Computed values

With r²SCAN, we obtain for ScAgS2 in No. 156 a directional harmonic mean hole mass ⟨1/m_h*⟩⁻¹ of 0.480 m_0. With r2SCAN+rVV10, we obtain for NiSnSeS2 in C2/m a directional harmonic mean hole mass ⟨1/m_h*⟩⁻¹ of 1.166 m_0. Calculations on KGaSSe in C2/m with SCAN+rVV10 (remark: doubtful) yield a directional harmonic mean hole mass ⟨1/m_h*⟩⁻¹ of 0.477 m_0. Calculations on AgCaSbO4 in No. 82 with TM yield a directional harmonic mean hole mass ⟨1/m_h*⟩⁻¹ of 5.497 m_0. Calculations on Cd4Zn2Se5Te in No. 156 with r²SCAN yield a directional harmonic mean hole mass ⟨1/m_h*⟩⁻¹ of 0.307 m_0. Calculations on Ca2AgCuAs2 in No. 187 with r²SCAN (remark: doubtful: the gap is so narrow that the bands may be inverted) yield a directional harmonic mean hole mass ⟨1/m_h*⟩⁻¹ of 0.069 m_0. With r²SCAN, we obtain for MgCdZn2Te3S in Cm a directional harmonic mean hole mass ⟨1/m_h*⟩⁻¹ of 0.319 m_0, a maximum zone-centre vibrational frequency of the computational cell of 312.5 cm⁻¹ and a ΔH_mix relative to MgCdZn2S4 (P-42m) and MgCdZn2Te4 (P-42m) of 36.01 meV/atom. Calculations on MnNiPdO6 in No. 149 with r2SCAN+rVV10 yield a directional harmonic mean hole mass ⟨1/m_h*⟩⁻¹ of 2.988 m_0, a maximum zone-centre vibrational frequency of the computational cell of 622.7 cm⁻¹, a largest local magnetic moment (spin contribution) of 2.658 Bohr magnetons and a ΔH_mix relative to MnPd2O6 (P-31m) and MnNi2O6 (P-31m) of 7.920 meV/atom. Calculations on NaCaLaBr6 in No. 143 with HSE (remark: doubtful) yield a directional harmonic mean hole mass ⟨1/m_h*⟩⁻¹ of 2.438 m_0. With N12, we obtain for Cd5S2Te3 in No. 44 a directional harmonic mean hole mass ⟨1/m_h*⟩⁻¹ of 0.420 m_0. Calculations on Al4SbPBi2 in No. 82 with r²SCAN yield a directional harmonic mean hole mass ⟨1/m_h*⟩⁻¹ of 0.193 m_0. With TASK, we obtain for CrCdAlF6 in No. 149 a directional harmonic mean hole mass ⟨1/m_h*⟩⁻¹ of 1.728 m_0 and a largest local magnetic moment (spin contribution) of 3.045 Bohr magnetons.